Calculated properties

r2SCAN+rVV10 predicts that polar orthorhombic (Pca21) HfO2 with La on 9.38% of the cation sites and V on 9.38% of the cation sites (stress-free, one quasi-random Hf26La3V3O64 cell, uniform polarization reversal through the tetragonal structure) (remark: not checked against measurements; the polar phase is strongly distorted) has an end-point energy difference of the switching path (final minus initial) at fixed dopant arrangement of 21.5 meV per formula unit and a spontaneous polarisation along c, taken as half the switched charge of 34.3 μC/cm².
DFT (LDA) gives ZrO2:(Sc,V) in the polar Pca2₁ phase, on 3.12% and 3.12% of cation sites respectively (stress-free, one quasi-random Zr30ScVO64 cell, uniform polarization reversal through the tetragonal structure) (remark: not checked against measurements) an end-point energy difference of the switching path (final minus initial) at fixed dopant arrangement of -0.3 meV per formula unit and a spontaneous polarisation along c, taken as half the switched charge of 52.8 μC/cm².
DFT (LDA) predicts that polar orthorhombic (Pca21) ZrO2 with Lu on 6.25% of the cation sites and compensating vacancies on 1.56% of the O sites ((001) film at +2% biaxial strain, one quasi-random Zr30Lu2O63 cell, uniform polarization reversal with the polar and spacer layers swapping roles) (remark: not checked against measurements) has an end-point energy difference of the switching path (final minus initial) at fixed dopant arrangement of 9.3 meV per formula unit and a spontaneous polarisation along c, taken as half the switched charge of 45.9 μC/cm².
DFT (PBEsol) predicts that polar orthorhombic (Pca21) Hf0.5Zr0.5O2 with Se on 6.25% of the anion sites (stress-free, one quasi-random Hf16Zr16O60Se4 cell, uniform polarization reversal through the tetragonal structure) (remark: not checked against measurements; the tetragonal structure is no minimum here, so the path may pass by others) has an end-point energy difference of the switching path (final minus initial) at fixed dopant arrangement of 7.2 meV per formula unit and a spontaneous polarisation along c, taken as half the switched charge of 64.6 μC/cm².